Simulation summary

Formula & Symmetry & Theory & Calculated bandgap energy [eV] \\
\hline
CaMgMo2O8 & I-4m2 & HSE06 hybrid DFT & 5.23 \\